Simulation summary

1. Mo8O32TiZr3 (11-1) [C2, #5]: r2SCAN surface energy per unit area 0.64 J/m2
2. In2S4Sn [C2/m, #12]: r2SCAN K0 54 GPa